DFT results

When a neutral vanadium-on-Ti antisite (site 2 of 4) in zirconium titanium vanadium nitride (ZrTi4VN6) in P1, no. 1 (36-atom cell, μ_i = μ_i(pure element)) is calculated with vdW-DF-cx (remark: doubtful: it includes the strain energy of another functional's geometry), the formation enthalpy is 1.63 eV. When a neutral Ni-site vacancy in TiNiZnIn intermetallic in F-43m, no. 216 (32-atom cell, μ_i = μ_i(pure element)) is calculated with SevenNet-0 (machine-learned potential), the formation enthalpy is 1.02 eV.